Simulation summary

harmonic transition-state theory on optB88-vdW//rev-vdW-DF2 predicts that SiF* + H* → HF* + Si* on an Si-terminated NiSi2(111) slab (remark: the same calculation in rev-vdW-DF2 missed its lab check on barriers) has a log10 of the forward rate constant in s⁻¹ (200 °C, per site at unit coverages) of -5.5, a log10 of the forward rate constant in s⁻¹ (300 °C, per site at unit coverages) of -2.2, a log10 of the forward rate constant in s⁻¹ (400 °C, per site at unit coverages) of 0.0 and a log10 of the backward rate constant in s⁻¹ (300 °C, per site at unit coverages) of 5.9.